Calculations on Hg4TeSe3 (space group P-43m) with PBEsol+D3(BJ) yield a V/N of 29 Å^3/atom.